Simulation summary

When an O atom (bonded to 1 In and 3 Zn at 1.99 to 2.17 Å) in a-In-Zn-O (cation ratio In:Zn = 1:2) (non-defective cell, melt-quench realization 7) is calculated with HSE06 on r2SCAN geometries (remark: such values missed their lab check; a learned potential made the glass; the sign means little, as η is near 1), the ¹⁷O quadrupole coupling C_Q (eQV_zz/h) is -3.31 MHz.
When an O atom (bonded to 4 Ga; 2.62 Å from the defect) at an O vacancy holding one H (charge +1; as H on metal; the missing O was bonded to 3 Ga; nearest metals Ga at 1.8 Å, Ga at 1.8 Å, Ga at 2.0 Å, Zn at 2.9 Å and Ga at 3.0 Å) in a-Ga-Zn-O (cation ratio Ga:Zn = 5:1) is calculated with HSE06 on r2SCAN geometries (remark: such values missed their lab check; a learned potential made the glass; the sign means little, as η is near 1), the ¹⁷O quadrupole coupling C_Q (eQV_zz/h) is -2.40 MHz.
When an O atom (bonded to 2 Ga and 1 Zn; 3.24 Å from the defect) at an O vacancy (charge +2; the missing O was bonded to 4 Zn; nearest metals Zn at 1.6 Å, Zn at 1.9 Å, Zn at 2.2 Å, Zn at 2.5 Å and Zn at 3.1 Å) in a-Ga-Zn-O (cation ratio Ga:Zn = 1:5) is calculated with HSE06 on r2SCAN geometries (remark: such values missed their lab check; a learned potential made the glass; includes a lasting rearrangement of the glass; the sign means little, as η is near 1), the ¹⁷O quadrupole coupling C_Q (eQV_zz/h) is 3.45 MHz.
We ran HSE06 on r2SCAN geometries on an O atom (bonded to 2 Ga and 2 Zn at 1.83 to 2.43 Å) in a-Ga-Zn-O (cation ratio Ga:Zn = 1:2) (non-defective cell, melt-quench realization 6) (remark: such values missed their lab check; a learned potential made the glass) and found that its ¹⁷O quadrupole coupling C_Q (eQV_zz/h) is 5.25 MHz.